Computed values

| compound | symmetry | case | theory | remark | result |
|---|---|---|---|---|---|
| Sc2W2BC2 | P1 | -1.6% equibiaxial strain in (001) | GGA-PBEsol | - | density of states N(E) averaged over approximately EF ± 0.4 eV 0.407 states/eV per atom; ΔE vs. the undeformed cell 8.638 meV per atom; mean in-plane normal stress in the tension-positive convention -6.791 GPa |
| YFeCd5 | P4/mmm | - | GGA-PBEsol | not the ground state | density of states N(E) averaged over approximately EF ± 0.4 eV 0.844 states/eV per atom; maximum site-projected spin moment 2.550 μB |
| PdSnSe4 | P21/c | - | r2SCAN+rVV10 | - | density of states N(E) averaged over approximately EF ± 0.4 eV 0.372 states/eV per atom; isotropic shear modulus μ (Hill approximation) 12.74 GPa; E_VRH 35.60 GPa; total energy with respect to the C2/m structure 157.7 meV per atom; Poisson's ratio from the Hill-averaged bulk and shear moduli 0.398; longitudinal sound speed in the polycrystalline material 3.447 km/s |
| Au8Cd3 | C2/m | at the lattice parameters of Au8Ag3 | GGA-PBEsol | - | density of states N(E) averaged over approximately EF ± 0.4 eV 0.277 states/eV per atom |
| TiNb3Co7Pt | R3m | - | BEEF-vdW | - | density of states N(E) averaged over approximately EF ± 0.4 eV 1.389 states/eV per atom |
| Ti3TaCo4Cu4 | Pmm2 | - | HISS | - | density of states N(E) averaged over approximately EF ± 0.4 eV 0.535 states/eV per atom |
| SrFeCr2O8 | P-3m1 | +1% uniaxial strain along [11-20] | GGA-PBEsol | - | density of states N(E) averaged over approximately EF ± 0.4 eV 0.258 states/eV per atom; spin polarization near EF -97.87 %; maximum site-projected spin moment 3.420 μB; ΔE vs. the undeformed cell 0.327 meV per atom; uniaxial stress (+ tensile, − compressive) 0.722 GPa |
| Mg6Rh4ZnCdSi4 | Cm | - | LDA | - | density of states N(E) averaged over approximately EF ± 0.4 eV 0.248 states/eV per atom |
| Ti3NbAl8 | Cm | - | vdW-DF2 | - | density of states N(E) averaged over approximately EF ± 0.4 eV 0.448 states/eV per atom |
| Y4Co2Sn5 | C2/m | -1% biaxial strain in the (010) plane | HSE | - | density of states N(E) averaged over approximately EF ± 0.4 eV 0.423 states/eV per atom; ΔE vs. the undeformed cell 2.157 meV per atom; mean in-plane normal stress in the tension-positive convention -1.602 GPa |
| GdCoPbSi2 | Aem2 | - | GGA-PBEsol | - | density of states N(E) averaged over approximately EF ± 0.4 eV 0.540 states/eV per atom; spin polarization near EF -26.81 %; maximum site-projected spin moment 6.916 μB; E − E(I4mm ordering) -48.34 meV per atom |
| BaSr3Sc2O6 | C2 | - | GGA-PBEsol | - | density of states N(E) averaged over approximately EF ± 0.4 eV 0.273 states/eV per atom |